DFT-PBE gives ZrWC2 in P-6m2 an electronic density of states near the Fermi level (within about 0.2 eV) of 0.637 states/eV per atom and a ⟨vF⟩ of 3.067 10⁵ m/s.

MACE-MPA-0 (machine-learned potential) gives the (101̄0) cinnabar CdTe surface (d_slab = 17.0 Å) a surface energy γ of 0.3 J m-2.

DFT (LDA) gives the (11-20) surface of SnSi3 in P3m1 (10.0 Å film, hydrogen-capped) (remark: doubtful: it includes the strain energy of another functional's geometry) a surface formation energy with respect to the bulk and H₂ molecules of 0.069 J m-2.

optB88-vdW predicts that a (110)-cut slab of TaTe₄ (approx. thickness 9 Å, S instead of the outermost Te) has a calculated bandgap energy of 0.0 eV.